DFT results

Task: estimate the r2SCAN on r2SCAN+rVV10 geometries result for the 6-cation-layer brookite TiO₂(100) slab in vacuum (Miller indices referred to a 9.2 × 5.4 × 5.1 Å cell, 4 H₂O adsorbed per 28 Å² surface cell on each side) (remark: not checked against measurements; these methods wrongly put other TiO2 phases below rutile).
Answer: energy relative to bulk rutile (P42/mnm) and isolated H₂O at 0 K -303.0 meV per cation and energy of the bulk counterpart above bulk rutile (P42/mnm) -28.7 meV per cation